Crystal	Space group	System	Functional	Remark	Surface energy γ [J/m^2]
lutetium fluoride LuF3	P-3c1	(01-12) surface plane	r2SCAN	-	0.85
intermetallic RbCuAu4(11-20) surface	P-6m2	-	r2SCAN	-	0.73
strontium zirconium titanium nitride Sr2ZrTiN4	P4/nmm	(101) surface plane	r2SCAN	-	1.25
intermetallic BaMg2Pd(010) surface	Cmcm	-	r2SCAN	-	0.55
intermetallic CuBe3(11-20) surface	R3m	-	r2SCAN	-	2.35
Ra2P2S6(0001) surface	P-3m1	-	r2SCAN+rVV10	-	0.21
LiBaSr2Mg2CuP4(0001) surface	P3	-	r2SCAN	-	0.78
jeppeite (K2Ti6O13)	-	(100) surface plane	r2SCAN	-	0.71
KBaSiTe3(11-1) surface	C2/m	-	r2SCAN	-	0.31
W4C3O2(0001) surface	R-3m	-	r2SCAN	-	0.04
BaZrTeO6(10-12) surface	P312	-	r2SCAN	-	0.86
sulvanite-type Cu3TaTe4(111) surface	-	-	r2SCAN+rVV10	may be polar	0.76
BaMgH3Br	Pnma	(010) surface	r2SCAN	-	0.35
ordered Mg0.8Hg0.2S(132) surface	I-4	-	r2SCAN	-	0.59
KTiO(OH)3(01-12) surface	R3	-	r2SCAN	may be polar	0.55
intermetallic CaPd5(20-21) surface	P6/mmm	-	r2SCAN	-	1.41
Ni4Ga3Si	R3	(10-11) surface, no spin	r2SCAN	-	1.50
Zn9C8H12Cl18(20-3) surface	C2	-	r2SCAN	-	0.23
Al15WO24	R32	(0001) surface	r2SCAN	-	1.80
scandium cobalt rhodium germanide Sc2CoRhGe2	P2_1/m	(100) surface plane	r2SCAN	-	1.80
Rb17CuC18O18N18(20-1) surface	C2	-	r2SCAN	-	0.26
FeNiP6	Pna21	(100) surface, no spin	r2SCAN	-	0.91
Al4GeSiTe2(110) surface	I-42m	-	r2SCAN+rVV10	-	0.92
PbCu2O2	C2/c	(11-1) surface	r2SCAN	-	0.51